Relaxed structures from a DFT study of an ordered monolayer of the thiol C6HF5S (R-SH → RS* + ½ H2, R = pentafluorophenyl) on bare Cu(100)

They can include metastable forms, forms that only their symmetry keeps from distorting, and reference structures, such as a clean host or a free molecule. Many lattices were held, and may come from another functional. Learned potentials proposed many of the starting structures, and made any amorphous part.

A slab (12 C, 32 Cu, 10 F and 2 S atoms), relaxed in rev-vdW-DF2 with the first 16 atoms held:
56
Lattice="5.035 0 0 0 10.07 0 0 0 30" pbc="T T F"
Cu 1.259 1.259 1
Cu 3.776 1.259 1
Cu 1.259 3.776 1
Cu 3.776 3.776 1
Cu 1.259 6.294 1
Cu 3.776 6.294 1
Cu 1.259 8.811 1
Cu 3.776 8.811 1
Cu 0 0 2.78
Cu 2.518 0 2.78
Cu 0 2.518 2.78
Cu 2.518 2.518 2.78
Cu 0 5.035 2.78
Cu 2.518 5.035 2.78
Cu 0 7.553 2.78
Cu 2.518 7.553 2.78
Cu 3.782 1.273 4.649
Cu 1.26 3.776 4.579
Cu 3.777 3.777 4.643
Cu 1.252 6.308 4.649
Cu 1.258 8.812 4.642
Cu 3.776 8.811 4.579
Cu 1.264 1.246 4.653
Cu 3.771 6.28 4.653
Cu 0.027 0.027 6.452
Cu 2.501 0.036 6.459
Cu 2.55 2.492 6.453
Cu 5.022 2.481 6.463
Cu 2.532 5.072 6.461
Cu 5.007 5.062 6.453
Cu 0.014 7.517 6.463
Cu 2.486 7.527 6.45
S 1.26 3.787 7.927
S 3.773 8.822 7.926
F 1.924 0.346 9.712
C 1.255 3.865 9.701
F 3.104 5.38 9.724
C 3.778 8.907 9.699
F 4.439 2.359 9.829
F 0.601 7.41 9.837
C 2.175 4.655 10.398
C 2.854 9.697 10.391
C 0.325 3.138 10.452
C 4.71 8.187 10.455
C 0.309 3.191 11.841
C 2.172 4.724 11.787
C 4.725 8.25 11.844
C 2.854 9.771 11.78
F 1.945 0.468 12.423
F 3.075 5.493 12.435
F 4.436 2.477 12.543
C 1.236 3.987 12.515
F 0.607 7.551 12.549
C 3.794 9.045 12.513
F 1.229 4.041 13.856
F 3.799 9.109 13.853

A slab (12 C, 32 Cu, 10 F and 2 S atoms), relaxed in rev-vdW-DF2 with the first 16 atoms held:
56
Lattice="-7.5525 5.035 0 -2.5175 -5.035 0 0 0 30" pbc="T T F"
Cu -3.776 -3.776 1
Cu -6.294 -1.259 1
Cu -3.776 -1.259 1
Cu -1.259 -1.259 1
Cu -8.811 1.259 1
Cu -6.294 1.259 1
Cu -3.776 1.259 1
Cu -6.294 3.776 1
Cu -5.035 -2.518 2.78
Cu -2.517 -2.518 2.78
Cu -7.552 0 2.78
Cu -5.035 0 2.78
Cu -2.518 0 2.78
Cu 0 0 2.78
Cu -7.552 2.518 2.78
Cu -5.035 2.518 2.78
Cu -3.776 -3.774 4.64
Cu -3.778 -1.272 4.647
Cu -6.294 -1.244 4.642
Cu -1.258 -1.245 4.638
Cu -8.811 1.258 4.576
Cu -6.293 1.259 4.642
Cu -3.777 1.258 4.577
Cu -6.293 3.763 4.644
Cu -2.489 -0.032 6.447
Cu -5.017 -2.488 6.456
Cu -2.543 -2.483 6.452
Cu -7.527 -0.032 6.457
Cu -5.055 -0.029 6.458
Cu -0.02 -0.028 6.45
Cu -7.529 2.548 6.45
Cu -5.06 2.552 6.455
S -8.811 1.277 7.922
S -3.774 1.273 7.927
F -4.268 -2.349 9.671
F -1.481 -1.295 9.672
C -8.814 1.359 9.697
C -3.771 1.413 9.7
F -5.792 0.158 9.878
F -6.063 4.023 9.875
C -5.276 -2.928 10.371
C -1.362 -2.453 10.369
C -8.71 0.199 10.472
C -4.787 0.846 10.475
C -5.274 -2.799 11.755
C -1.362 -2.383 11.758
C -8.708 0.249 11.861
C -4.803 0.967 11.86
F -4.287 -2.117 12.378
F -1.478 -1.188 12.378
C -8.813 1.481 12.511
C -3.784 1.666 12.508
F -8.578 -0.886 12.583
F -5.797 0.411 12.586
F -3.791 1.79 13.844
F -8.808 1.537 13.852

A slab (12 C, 32 Cu, 10 F and 2 S atoms), relaxed in rev-vdW-DF2 with the first 16 atoms held:
56
Lattice="-5.035 5.035 0 -5.035 -5.035 0 0 0 30" pbc="T T F"
Cu -3.776 -3.776 1
Cu -6.294 -1.259 1
Cu -3.776 -1.259 1
Cu -1.259 -1.259 1
Cu -6.294 1.259 1
Cu -3.776 1.259 1
Cu -1.259 1.259 1
Cu -3.776 3.776 1
Cu -5.035 -2.518 2.78
Cu -2.518 -2.518 2.78
Cu -7.553 0 2.78
Cu -5.035 0 2.78
Cu -2.518 0 2.78
Cu 0 0 2.78
Cu -5.035 2.518 2.78
Cu -2.518 2.518 2.78
Cu -3.776 -3.774 4.629
Cu -6.293 -1.258 4.629
Cu -3.777 -1.26 4.586
Cu -1.259 -1.258 4.628
Cu -3.776 1.261 4.628
Cu -3.776 3.776 4.586
Cu -6.294 1.258 4.67
Cu -1.259 1.258 4.67
Cu -5.06 -2.543 6.462
Cu -7.526 0.026 6.458
Cu -5.058 0.024 6.467
Cu -2.494 0.025 6.458
Cu -0.025 0.025 6.465
Cu -7.526 2.494 6.468
Cu -5.059 2.494 6.458
Cu -2.493 2.493 6.467
S -8.806 -1.234 7.958
S -3.77 -1.242 7.962
C -8.775 -1.077 9.732
C -3.724 -1.093 9.737
F -0.809 0.049 9.735
F -4.854 1.007 9.656
F -6.666 -2.182 9.868
F -7.622 1.857 9.959
C -4.259 0.027 10.379
C -4.779 4.596 10.417
C -3.133 -2.077 10.534
C -7.696 -1.55 10.484
C -9.78 -0.271 11.797
C -4.202 0.171 11.761
C -3.071 -1.954 11.918
C -7.643 -1.387 11.864
F -0.722 0.357 12.437
F -4.73 1.261 12.36
C -3.607 -0.824 12.537
C -8.69 -0.746 12.527
F -6.59 -1.852 12.571
F -7.525 2.12 12.669
F -3.554 -0.696 13.871
F -8.65 -0.591 13.859

A slab (12 C, 40 Cu, 10 F and 2 S atoms), relaxed in rev-vdW-DF2 with the first 20 atoms held:
64
Lattice="2.5175 12.5875 0 -5.035 0 0 0 0 30" pbc="T T F"
Cu -3.776 1.259 1
Cu -1.259 1.259 1
Cu -3.776 3.776 1
Cu -1.259 3.776 1
Cu -1.259 6.294 1
Cu 1.259 6.294 1
Cu -1.259 8.811 1
Cu 1.259 8.811 1
Cu -1.259 11.329 1
Cu 1.259 11.329 1
Cu -2.518 0 2.78
Cu 0 0 2.78
Cu -2.518 2.518 2.78
Cu 0 2.518 2.78
Cu -2.517 5.035 2.78
Cu 0 5.035 2.78
Cu -2.518 7.553 2.78
Cu 0 7.553 2.78
Cu -2.518 10.07 2.78
Cu 0 10.07 2.78
Cu -3.777 1.256 4.593
Cu -1.258 1.257 4.649
Cu -3.772 6.295 4.649
Cu -1.257 6.296 4.592
Cu -1.26 8.806 4.62
Cu 1.256 8.79 4.638
Cu -1.262 11.336 4.623
Cu 1.253 11.35 4.637
Cu -3.774 3.789 4.653
Cu -1.257 3.765 4.656
Cu -2.523 10.07 6.407
Cu -0.003 10.073 6.405
Cu -2.495 2.545 6.457
Cu -0.024 2.544 6.466
Cu -2.535 5.006 6.467
Cu 0.032 5.01 6.457
Cu -2.544 7.612 6.464
Cu 0.026 7.614 6.473
Cu 0.02 12.532 6.472
Cu 2.484 12.526 6.469
S -3.774 1.261 7.924
S -1.25 6.309 7.918
C -3.714 1.377 9.696
F -0.537 2.88 9.742
C -1.205 6.296 9.693
F 0.672 7.773 9.729
F -3.078 4.817 9.804
F 0.672 12.482 9.798
C -2.754 0.674 10.432
C 0.415 2.173 10.405
C -2.124 5.549 10.436
C -0.248 7.035 10.398
C -2.697 0.757 11.82
C -4.579 2.265 11.791
C -2.097 5.534 11.826
C -0.205 7.03 11.788
F 0.735 7.742 12.446
F -1.755 0.076 12.508
C -3.613 1.556 12.505
F -0.438 3.033 12.453
F -2.999 4.808 12.522
C -1.132 6.276 12.508
F -3.567 1.641 13.843
F -1.096 6.262 13.85

A slab (12 C, 40 Cu, 10 F and 2 S atoms), relaxed in rev-vdW-DF2 with the first 20 atoms held:
64
Lattice="5.035 0 0 0 12.5875 0 0 0 30" pbc="T T F"
Cu 1.259 1.259 1
Cu 3.776 1.259 1
Cu 1.259 3.776 1
Cu 3.776 3.776 1
Cu 1.259 6.294 1
Cu 3.776 6.294 1
Cu 1.259 8.811 1
Cu 3.776 8.811 1
Cu 1.259 11.329 1
Cu 3.776 11.329 1
Cu 0 0 2.78
Cu 2.518 0 2.78
Cu 0 2.518 2.78
Cu 2.518 2.518 2.78
Cu 0 5.035 2.78
Cu 2.518 5.035 2.78
Cu 0 7.553 2.78
Cu 2.518 7.553 2.78
Cu 0 10.07 2.78
Cu 2.518 10.07 2.78
Cu 1.259 1.248 4.605
Cu 3.779 1.24 4.64
Cu 1.263 3.796 4.64
Cu 3.778 3.788 4.606
Cu 1.259 6.291 4.639
Cu 3.777 6.292 4.583
Cu 1.256 8.799 4.649
Cu 3.773 8.824 4.648
Cu 1.258 11.33 4.583
Cu 3.774 11.331 4.64
Cu 0.005 2.519 6.395
Cu 2.522 2.518 6.396
Cu 2.494 7.579 6.447
Cu 5.003 10.042 6.449
Cu 2.544 0.06 6.462
Cu 5.008 0.062 6.471
Cu 0.03 4.972 6.465
Cu 2.493 4.977 6.473
Cu 0.026 7.58 6.457
Cu 2.537 10.041 6.459
S 3.78 6.293 7.903
S 1.252 11.34 7.901
F 4.383 0.205 9.74
C 3.745 6.398 9.677
F 0.58 7.887 9.707
C 1.227 11.32 9.677
F 1.869 4.926 9.794
F 3.102 9.841 9.761
C 2.787 5.702 10.421
C 4.661 7.19 10.377
C 2.155 10.571 10.406
C 0.278 12.055 10.396
C 2.736 5.792 11.808
C 4.628 7.288 11.763
C 2.146 10.553 11.796
C 0.251 12.046 11.786
F 0.495 8.052 12.417
F 4.353 0.165 12.458
F 1.794 5.119 12.503
C 3.659 6.591 12.484
F 3.058 9.826 12.479
C 1.19 11.293 12.492
F 3.616 6.688 13.822
F 1.172 11.277 13.834

A slab (12 C, 40 Cu, 10 F and 2 S atoms), relaxed in rev-vdW-DF2 with the first 20 atoms held:
64
Lattice="-10.07 5.035 0 -2.5175 -5.035 0 0 0 30" pbc="T T F"
Cu -3.776 -3.776 1
Cu -8.811 -1.259 1
Cu -6.294 -1.259 1
Cu -3.776 -1.259 1
Cu -1.259 -1.259 1
Cu -11.329 1.259 1
Cu -8.811 1.259 1
Cu -6.294 1.259 1
Cu -3.776 1.259 1
Cu -8.811 3.776 1
Cu -5.035 -2.518 2.78
Cu -2.518 -2.518 2.78
Cu -10.07 0 2.78
Cu -7.553 0 2.78
Cu -5.035 0 2.78
Cu -2.518 0 2.78
Cu 0 0 2.78
Cu -10.07 2.518 2.78
Cu -7.552 2.518 2.78
Cu -5.035 2.518 2.78
Cu -3.775 -3.774 4.635
Cu -8.813 -1.256 4.625
Cu -6.28 -1.253 4.633
Cu -3.778 -1.263 4.647
Cu -1.26 -1.258 4.645
Cu -11.33 1.246 4.587
Cu -8.827 1.256 4.604
Cu -6.277 1.262 4.608
Cu -3.777 1.273 4.587
Cu -8.823 3.771 4.628
Cu -5.012 -2.465 6.449
Cu -7.557 0.028 6.386
Cu -2.507 -0.024 6.439
Cu -10.014 2.505 6.448
Cu -7.548 2.491 6.385
Cu -10.093 4.98 6.441
Cu -2.526 -2.491 6.45
Cu -7.607 -2.436 6.465
Cu -10.018 -0.075 6.466
Cu -5.086 0.01 6.455
S -11.321 1.236 7.915
S -3.756 1.26 7.917
F -1.34 -1.382 9.732
F -5.703 -0.216 9.701
C -3.669 1.036 9.676
C -11.149 1.279 9.682
F -4.138 -2.779 9.797
F -8.374 3.943 9.784
C -5.12 -3.483 10.418
C -10.95 0.105 10.417
C -4.648 0.313 10.366
C -11.202 2.485 10.389
C -4.566 0.107 11.74
C -5.021 -3.678 11.789
C -10.807 0.125 11.8
C -11.057 2.524 11.77
F -1.053 -1.333 12.431
F -5.523 -0.596 12.383
F -3.972 -3.177 12.478
C -3.487 0.627 12.457
C -10.86 1.341 12.483
F -8.106 4.012 12.485
F -3.395 0.423 13.781
F -10.731 1.372 13.819

A slab (6 C, 24 Cu, 5 F and 1 S atoms), relaxed in rev-vdW-DF2 with the first 12 atoms held:
36
Lattice="2.5175 7.5525 0 -5.035 0 0 0 0 30" pbc="T T F"
Cu -3.776 1.259 1
Cu -1.259 1.259 1
Cu -1.259 3.776 1
Cu 1.259 3.776 1
Cu -1.259 6.294 1
Cu 1.259 6.294 1
Cu -2.518 0 2.78
Cu 0 0 2.78
Cu -2.518 2.518 2.78
Cu 0 2.518 2.78
Cu -2.517 5.035 2.78
Cu 0 5.035 2.78
Cu -1.258 1.247 4.617
Cu 1.259 3.789 4.619
Cu 1.258 6.294 4.604
Cu -3.777 1.238 4.655
Cu -1.258 3.797 4.655
Cu -1.259 6.294 4.651
Cu -2.514 2.519 6.415
Cu 0.004 2.516 6.413
Cu -5.013 0.055 6.472
Cu -2.547 0.055 6.478
Cu -2.492 4.984 6.479
Cu -0.026 4.977 6.474
S 1.254 6.298 7.91
C 1.263 6.325 9.687
F -3.1 0.287 9.751
F -1.926 4.813 9.772
C -2.841 5.577 10.417
C 0.346 7.1 10.406
C -2.817 5.6 11.808
C 0.351 7.131 11.796
F -3.072 0.321 12.468
F -1.896 4.885 12.488
C 1.292 6.38 12.502
F 1.306 6.408 13.845

A slab (6 C, 24 Cu, 5 F and 1 S atoms), relaxed in rev-vdW-DF2 with the first 12 atoms held:
36
Lattice="5.035 0 0 0 7.5525 0 0 0 30" pbc="T T F"
Cu 1.259 1.259 1
Cu 3.776 1.259 1
Cu 1.259 3.776 1
Cu 3.776 3.776 1
Cu 1.259 6.294 1
Cu 3.776 6.294 1
Cu 0 0 2.78
Cu 2.518 0 2.78
Cu 0 2.518 2.78
Cu 2.518 2.518 2.78
Cu 0 5.035 2.78
Cu 2.518 5.035 2.78
Cu 1.259 1.266 4.621
Cu 3.775 1.281 4.637
Cu 1.258 3.775 4.592
Cu 3.776 3.776 4.643
Cu 1.259 6.288 4.618
Cu 3.778 6.272 4.637
Cu 2.525 0.002 6.409
Cu 5.032 7.552 6.409
Cu 2.545 2.461 6.471
Cu 5.007 2.456 6.465
Cu 2.545 5.095 6.46
Cu 5.009 5.091 6.466
S 1.263 3.787 7.889
C 1.304 3.869 9.665
F 4.462 5.345 9.714
F 3.186 2.402 9.764
C 2.264 3.165 10.4
C 0.387 4.652 10.374
C 2.314 3.237 11.788
C 0.422 4.737 11.762
F 4.553 5.488 12.425
F 3.258 2.56 12.475
C 1.39 4.028 12.474
F 1.432 4.103 13.815

A slab (6 C, 24 Cu, 5 F and 1 S atoms), relaxed in rev-vdW-DF2 with the first 12 atoms held:
36
Lattice="-5.035 5.035 0 -2.5175 -5.035 0 0 0 30" pbc="T T F"
Cu -3.776 -1.259 1
Cu -1.259 -1.259 1
Cu -6.294 1.259 1
Cu -3.776 1.259 1
Cu -1.259 1.259 1
Cu -3.776 3.776 1
Cu -2.518 -2.517 2.78
Cu -5.035 0 2.78
Cu -2.518 0 2.78
Cu 0 0 2.78
Cu -5.035 2.518 2.78
Cu -2.518 2.518 2.78
Cu -3.789 -1.261 4.617
Cu -1.242 -1.244 4.621
Cu -6.306 1.239 4.61
Cu -3.774 1.259 4.637
Cu -3.778 3.771 4.609
Cu -3.771 -3.76 4.661
Cu -2.534 -2.495 6.391
Cu -4.978 0.018 6.425
Cu -2.468 0.005 6.389
Cu -5.105 2.49 6.376
Cu -7.525 0.009 6.528
Cu -2.551 2.505 6.52
S -6.047 -1.129 8.169
F -3.273 -2.092 8.939
C -4.869 -0.352 9.277
C -3.582 -0.873 9.456
F -6.401 1.377 9.836
C -5.165 0.846 9.938
C -2.595 -0.191 10.16
F -1.352 -0.694 10.27
C -4.204 1.528 10.683
C -2.91 1.02 10.774
F -4.503 2.681 11.315
F -1.971 1.689 11.473
